compound, symmetry, method, net spin moment [μ_B/atom]
Bi2Mn2Te5, P-3m1, r2SCAN, 0.00